| Crystal | Symmetry | Functional | Average volume per atom [Å^3/atom] |
|---|---|---|---|
| Re<sub>2</sub>LaB<sub>2</sub> | #139 | DFT-r2SCAN | 17.2 |